{"compound": "cubic titanium ruthenium telluride (TiRuTe)", "space_group": "#216", "method": "r2SCAN meta-GGA", "electronic permittivity": 17.19, "lowest optical vibration [cm⁻¹]": 207, "highest vibration at Γ, with the longitudinal shift [cm⁻¹]": 302, "largest principal refractive index": 4.15, "mean Born charge of Ru [e]": -6.46}
{"compound": "rhombohedral Zr2SiTe2", "space_group": "#166", "method": "r2SCAN+rVV10", "net moment [μB/atom]": 0.00}
{"compound": "rhombohedral LiSbTe2", "space_group": "#166", "method": "r2SCAN+rVV10", "net moment [μB/atom]": 0.00}
{"compound": "rhombohedral disodium disilicate (Na2Si2O5)", "space_group": "#155", "method": "r2SCAN meta-GGA", "net moment [μB/atom]": 0.00}